Computed values

Compound & Case & Functional & Remark & Segregation energy E$_{seg}$ (zero: solute substituting in bulk NiSi$_2$, negative: bound) [eV] \\
\hline
Ru substituting for Ni at the Σ5 (310)[001] symmetric tilt grain boundary in fluorite NiSi$_2$ & solute swapped for a Ni atom 0.9 Å from the plane of the boundary, one per 0.92 nm² of boundary area & r²SCAN & not checked against measurements & 0.04 \\